DFT results

DFT-LDA predicts that Mg1 Pb1 S1 Se1 (R3m, rhombohedral) has a m_e* of 0.26 m_e.
GLLB-SC predicts that ordered ZnSe0.5Te0.5 (P3m1, trigonal) has a m_e* of 0.12 m_e.